Simulation summary

crystal & system & theory & remark & energy barrier for the surface reaction from the adsorbed initial state [eV] & saddle-point energy with respect to the gaseous reactant [eV] & transition-state energy relative to that on the clean surface, both referenced to the gas phase [eV] \\
\hline
surface reaction SiHCl$_{3}$(ads) → SiCl$_{3}$(ads) + H(ads) on Ni/Si-terminated NiSi(111) with 2.6 Si adatoms per nm² & surface cell area 1.16 nm² & optB88-vdW//rev-vdW-DF2 & the same calculation in rev-vdW-DF2 missed its lab check on clean surfaces' barriers & 0.52 & 0.00 & 0.13 \\